{"formula": "Ge", "sg": "Fd-3m, #227", "case": "ordered alloy formed by replacing 1 out of every 16 Ge atoms with S, neutral Ge15S supercell, space group F-43m, (111)[11-2] shear, all other stress components relaxed", "xc": "r2SCAN meta-GGA", "shear-induced dilatation at 21% shear strain [%]": -1.8, "shear-induced dilatation at 24.5% shear strain [%]": -2.2, "shear-induced dilatation at 26.2% shear strain [%]": -2.5, "shear-induced dilatation at 28% shear strain [%]": -2.7, "shear-induced dilatation at 29.8% shear strain [%]": -3.1, "shear-induced dilatation at 31.5% shear strain [%]": -3.5}
{"formula": "SiC", "sg": "F-43m, #216", "case": "(100) biaxial tension, equal in-plane strains, zero out-of-plane normal stress", "xc": "r2SCAN meta-GGA", "relative volume change at 24% biaxial strain [%]": 26.1, "relative volume change at 26% biaxial strain [%]": 27.7, "relative volume change at 28% biaxial strain [%]": 28.0, "relative volume change at 30% biaxial strain [%]": 28.2, "relative volume change at 32% biaxial strain [%]": 7.5}
{"formula": "Ru", "sg": "P63/mmc", "case": "in shear on (0001) along [2-1-10], other stresses relaxed", "xc": "r2SCAN meta-GGA", "remark": "past the first instability in r2SCAN", "shear-induced dilatation at 10.5% shear strain [%]": 0.6, "shear-induced dilatation at 14% shear strain [%]": 1.1, "shear-induced dilatation at 15.9% shear strain [%]": 1.3, "shear-induced dilatation at 17.5% shear strain [%]": 1.5, "shear-induced dilatation at 18.4% shear strain [%]": 1.6, "shear-induced dilatation at 19.2% shear strain [%]": 1.8}
{"formula": "InAs", "sg": "F-43m, #216", "case": "(111)[11-2] shear superimposed on a constant hydrostatic tensile stress of 2 GPa, other stress components relaxed, stress and strain relative to the hydrostatic state", "xc": "r2SCAN meta-GGA", "shear-induced dilatation at 1.4% shear strain [%]": 0.0, "shear-induced dilatation at 3.5% shear strain [%]": 0.0, "shear-induced dilatation at 7% shear strain [%]": -0.1, "shear-induced dilatation at 10.5% shear strain [%]": -0.3, "shear-induced dilatation at 14% shear strain [%]": -0.5, "shear-induced dilatation at 17.5% shear strain [%]": -0.8}
{"formula": "PtAl2", "sg": "Fm-3m, #225", "case": "CaF2-type, under pure shear stress on (001) along [110]", "xc": "r2SCAN meta-GGA", "remark": "past the first instability in r2SCAN", "shear-induced dilatation at 31.5% shear strain [%]": -2.6, "shear-induced dilatation at 35% shear strain [%]": -3.0, "shear-induced dilatation at 38.5% shear strain [%]": -3.4, "shear-induced dilatation at 42% shear strain [%]": -3.4, "shear-induced dilatation at 42.9% shear strain [%]": -3.6}
{"formula": "ZrN", "sg": "Fm-3m", "case": "under a constant hydrostatic tension of 2 GPa, in tension along [111], other stresses relaxed, stress and strain counted from the hydrostatic state", "xc": "r2SCAN meta-GGA", "remark": "past the first instability in r2SCAN", "volumetric strain at a tensile strain of 35% [%]": 24.6, "volumetric strain at a tensile strain of 37.5% [%]": 27.1, "volumetric strain at a tensile strain of 40% [%]": 29.7, "volumetric strain at a tensile strain of 42.5% [%]": 31.8, "volumetric strain at a tensile strain of 45% [%]": 34.1, "volumetric strain at a tensile strain of 47.5% [%]": 36.0}